We ran PBEsol on CdHgSTe (R3m) (under 0.5 GPa pressure) and found that its a-axis length is 4.352 Å, its c-axis length is 21.39 Å, its theoretical density is 6.711 g/cm^3, its mean NN distance is 2.590 Å, its min. Hg–1NN distance is 2.612 Å and its maximum first-shell bond length around mercury is 2.798 Å. We ran PBEsol on K2MoAgBr6 (potassium molybdenum silver bromide) (Fm-3m) and found that its a-axis length is 10.63 Å, its theoretical density is 4.205 g/cm^3 and its mean NN distance is 2.828 Å. When ordered Hf0.25Ti0.75Si (Pm) (ε_biax = +1.5% in the (001) plane) is calculated with PBE, the a-axis length is 5.155 Å, the lattice parameter b is 3.736 Å, the c-axis length is 6.559 Å, the theoretical density is 5.711 g/cm^3, the mean NN distance is 2.534 Å and the min. Ti–1NN distance is 2.583 Å. When PtPdSi2 (Pmn21) is calculated with LDA, the a-axis length is 3.527 Å, the lattice parameter b is 5.542 Å, the c-axis length is 5.956 Å, the theoretical density is 10.20 g/cm^3, the mean NN distance is 2.415 Å and the min. Pd–1NN distance is 2.408 Å. When intermetallic Ni3Cu (Cmmm) is calculated with PBE, the a-axis length is 2.581 Å, the lattice parameter b is 4.168 Å, the c-axis length is 8.345 Å, the theoretical density is 8.864 g/cm^3 and the mean NN distance is 2.432 Å. When Hf2GeSiO8 (P-4m2) (at 1.5 GPa) is calculated with PBE, the a-axis length is 3.389 Å, the c-axis length is 10.93 Å, the theoretical density is 7.751 g/cm^3, the mean NN distance is 1.918 Å and the mean bond length between the Ge site and its 4 nearest neighbours is 1.901 Å. We ran PBE on ordered Sn0.25Ge0.5Si0.25 (Cm) (Cm ordered phase, 62% dissimilar pairs) and found that its a-axis length is 13.86 Å, its lattice parameter b is 4.174 Å, its c-axis length is 7.241 Å, its theoretical density is 4.700 g/cm^3, its mean NN distance is 2.483 Å and its lattice angle β of the conventional cell is 99.95 °. When Ag3CdNiSe4 (silver cadmium nickel selenide) (P-43m) (ISPIN = 1) is calculated with PBE, the a-axis length is 6.104 Å, the theoretical density is 5.918 g/cm^3 and the mean NN distance is 2.560 Å.